Simulation summary

formula, space group, theory, average volume per atom [Å³/atom]
In4Au, Ccce, MACE-MPA-0 (machine-learned potential), 25.7
ReSb4, P-1, RPBE, 28.2